Within GGA-PBE, Mg6GeZnSe8 (C2/m) is found to have an electron band mass of 0.25 m_0.

AlGa2GdO6 (Cm) (at the lattice parameters of InGa2AlO6) was studied in GGA-PBEsol, where its electron band mass equals 0.35 m_0.

Within r²SCAN, Li2CuW2O8 (P-1) (+3% uniaxial strain along [100]) (remark: doubtful) is found to have an electron band mass of 1.30 m_0.

NbTaO5 (I4mm) was studied in GGA-PBEsol, where its electron band mass equals 0.39 m_0.